Formula & Space group & Case & Method & Remark & Result & expt. \\
\hline
GaSe & - & V_Se× defect in a sheet, 36-atom supercell & DFT-PBEsol & - & thickness d from the bottommost to the topmost atom 4.894 Å; average displacement of first-nearest-neighbor atoms away from the defect site -0.305 Å; maximum host-atom displacement Δr_max 0.345 Å & - \\
In₃PAsSb(100) slab & Imm2, No. 44 & 8.7 Å slab & DFT-r2SCAN & - & E_vac − E_CBM 4.00 eV & - \\
Pd₂PtCo₃O₆ & C2/m, No. 12 & - & DFT-PBEsol & - & DOS near EF (about ±0.4 eV) 0.288 states/eV per atom & - \\
Fe₂B(101) slab & I4/mcm, No. 140 & 6.4 Å slab & SevenNet-0 (machine-learned potential) & - & surface energy γ 2.73 J/m2 & - \\
Sc₂Al₃InN₆ & P1, No. 1 & - & DFT-PBE & - & mean separation ⟨d⟩ between aluminum and its 4 closest neighbors 1.930 Å & - \\
RuNiSi₄ & C2/m, No. 12 & - & DFT-PBE & - & lattice parameter a 12.56 Å; lattice constant b 3.840 Å; unit-cell edge length c 7.005 Å; crystal density 5.370 g/cm3; average nearest-neighbor distance 2.345 Å; angle between the a and c axes of the conventional cell 95.21 deg & - \\
Li₃Ga₂(0001) slab & R3̄m, No. 166 & 13.8 Å slab & DFT-r2SCAN & - & workfunction 4.41 eV & - \\
Na₄Ag₄SeSTe₂ & I4mm, No. 107 & V_Te× defect, relative to the pure elements, supercell of 24 atoms & AM05 & doubtful: it includes the strain energy of another functional's geometry & E_f 2.12 eV & - \\
IrO2 & P42/mnm & P substituting for O, 1 in 16 & DFT (LDA) & doubtful: it includes the strain energy of another functional's geometry & substitutional energy 3.20 eV & - \\
Cu₂HfP₂(0001) slab & P3̄m1, No. 164 & 6.1 Å slab & DFT-r2SCAN & doubtful & workfunction 4.12 eV & - \\
Ni(110) slab & Fm3̄m, No. 225 & 3.7 Å slab & PET-OMat-S (machine-learned potential) & - & surface energy γ 2.42 J/m2 & Ni (Fm-3m): mean surface energy = 1.82 J/m² \\
ordered Mo₀.₅W₀.₅S₂ & P6̄m2, No. 187 & Cl_S defect (next to 3 W), substitution level 1/16 & DFT (LDA) & doubtful & net spin magnetic moment per cell 0.000 μ_B; maximum atom-resolved spin moment 0.000 μ_B & - \\
Ge₂SiN₄ & Cc, No. 9 & Nᵢ× defect, relative to the pure elements, supercell of 28 atoms & DFT (LDA) & doubtful: it includes the strain energy of another functional's geometry & E_f 2.60 eV & - \\
Mg₃SnGe₂Si₂N₈ & P1, No. 1 & - & DFT-PBE & - & electron effective mass m* 1.02 mₑ & - \\
IrPt & Pmmn, No. 59 & - & DFT-r2SCAN & - & calculated bandgap energy 0.00 eV & - \\
Sn2SSe3 & Pc & - & PET-OMat-S+D3(BJ) (machine-learned potential) & - & bulk modulus B 38 GPa & - \\
bcc Ta(001) slab & - & 4.9 Å slab & PET-OMat-S (machine-learned potential) & - & surface energy γ 2.42 J/m2 & Ta (Im-3m): mean surface energy = 2.5 J/m² (solid-vapor, at the melting point) \\
ordered In₁.₅Al₀.₅O₃ & R3, No. 146 & V_In× defect (site 3 of 3), 40-atom supercell & DFT-PBE & - & calculated largest gap near EF 1.625 eV; calculated E_LUMO − E_HOMO 0.000 eV & - \\
Li₂SnF₆(101̄0) slab & P3̄1m, No. 162 & 17.5 Å slab & RPBE & - & surface energy γ 0.28 J/m2 & - \\
NiAs-type CrTe & P63/mmc & - & DFT-PBE & - & net spin moment 1.88 μB per atom & saturation moment per atom = 1.23 μB (B8_1 (NiAs type), given as 2S) \\
KMgScN₂ & P4̄m2, No. 115 & V_Mg× defect, 40-atom supercell & DFT-r2SCAN & - & net spin magnetic moment per cell 2 μ_B; maximum atom-resolved spin moment 0.297 μ_B & - \\
double perovskite LiSr₂ReO₆(100) slab & I4/m, No. 87 & 5.5 Å slab & DFT-PBEsol & - & average nearest-neighbor distance 1.888 Å; extent of the slab's atomic coordinates along the surface normal 5.632 Å; minimum distance between any two atoms 1.751 Å & - \\
CdSnTe₂ & P2/m, No. 10 & Sn_Te× defect (site 4 of 4), 24-atom supercell & DFT-PBE & - & DOS near EF (about ±0.4 eV) 0.308 states/eV per atom & - \\
hexagonal graphite (C) & - & V_C× defect (site 1 of 2), relative to the pure elements, supercell of 48 atoms & rev-vdW-DF2 & - & E_f 7.99 eV & - \\